DFT results

* D03 W₃Ta(110) surface, 6.7 Å thick film: PBEsol surface energy 3.54 J/m2
* tetragonal dinickel boride(101) surface (I4/mcm), 4.9 Å thick film: PBE surface energy 2.22 J/m2
* trigonal NiLiOS(112̄0) surface (P3m1), 4.5 Å thick film: PET-OMat-S (machine-learned potential) surface energy 0.85 J/m2
* monoclinic Zn₂Ag₂LaNa(010) surface (Cm), 4.7 Å thick film: PET-OMAD-S (machine-learned potential) surface energy 0.82 J/m2
* WC-type chromium monocarbide(112̄0) surface, 4.0 Å thick film: optB88-vdW (remark: doubtful: it includes the strain energy of another functional's geometry) surface energy 3.90 J/m2
* cubic Cu₄OS(110) surface (P4̄3m), 6.4 Å thick film: LDA (remark: doubtful: it includes the strain energy of another functional's geometry) surface energy 0.74 J/m2
* hexagonal In₂CaP₂(112̄0) surface (P6₃/mmc), 6.0 Å thick film: PBEsol surface energy 0.94 J/m2
* trigonal AlNbTiC(101̄0) surface (P3̄m1), 8.0 Å thick film: PBE (remark: doubtful: it includes the strain energy of another functional's geometry) surface energy 2.69 J/m2